Within r²SCAN, ordered NiP0.5As0.5 (Amm2, No. 38) (Amm2 order with 61% unlike pairs) (remark: doubtful: it includes the strain energy of another functional's geometry) is found to have a total energy with respect to the Amm2 configuration with 39% unlike-atom pairs of 15.30 meV per atom.